Calculated properties

F incorporated on the N sublattice paired with In incorporated on the Ga sublattice (F<sub>N</sub>–In<sub>Ga</sub>) in wurtzite gallium nitride in P6<sub>3</sub>mc, no. 186 (charge +1, spin 1/2, about Cs symmetry, nucleus: Ga with 4 N at 1.93 to 1.99 Å, 5.23 Å from the atom with the most spin) was studied in DFT-HSE06 (remark: this charge is never the stable one; the isotropic part lacks core polarization), where its smallest-magnitude principal value of the ⁶⁹Ga hyperfine tensor equals 22.4 MHz, its intermediate-magnitude principal value of the ⁶⁹Ga hyperfine tensor equals 22.5 MHz and its principal value of A(⁶⁹Ga) with the greatest magnitude equals 27.1 MHz. Within DFT-HSE06, Ge incorporated on the Ga sublattice paired with N incorporated on the O sublattice (Ge<sub>Ga</sub>–N<sub>O</sub>) in β-gallium oxide (charge +1, spin 1/2, on the Ga site with 4 O at a mean 1.84 Å and the O site with 3 Ga at a mean 1.87 Å, about C1 symmetry, nucleus: Ga with 4 O at 1.82 to 1.87 Å, 3.39 Å from the atom with the most spin) (remark: the isotropic part lacks core polarization) is found to have a smallest-magnitude principal value of the ⁶⁹Ga hyperfine tensor of -6.99 MHz, an intermediate-magnitude principal value of the ⁶⁹Ga hyperfine tensor of -8.16 MHz and a principal value of A(⁶⁹Ga) with the greatest magnitude of -8.23 MHz. Within DFT-HSE06, a Ga vacancy paired with an interstitial H atom (V<sub>Ga</sub>–H<sub>i</sub>) in cubic gallium phosphide (charge -1, spin 1/2, about Cs symmetry, nucleus: Ga with 4 P at 2.34 to 2.39 Å, 5.83 Å from the atom with the most spin, mean of 2 alike) (remark: the isotropic part lacks core polarization) is found to have a smallest-magnitude principal value of the ⁶⁹Ga hyperfine tensor of 27.4 MHz, an intermediate-magnitude principal value of the ⁶⁹Ga hyperfine tensor of 27.9 MHz and a principal value of A(⁶⁹Ga) with the greatest magnitude of 40.7 MHz. Within DFT-HSE06, Si incorporated on the As sublattice paired with Si incorporated on the As sublattice (Si<sub>As</sub>–Si<sub>As</sub>) in zinc-blende gallium arsenide (charge -1, spin 1/2, about C2v symmetry, nucleus: Ga with 1 Si at 2.41 Å and 3 As at 2.46 to 2.49 Å, 2.41 Å from the atom with the most spin, mean of 2 alike) (remark: probably depends on the cell's size; the isotropic part lacks core polarization) is found to have a smallest-magnitude principal value of the ⁶⁹Ga hyperfine tensor of 36.5 MHz, an intermediate-magnitude principal value of the ⁶⁹Ga hyperfine tensor of 38.7 MHz and a principal value of A(⁶⁹Ga) with the greatest magnitude of 85.0 MHz.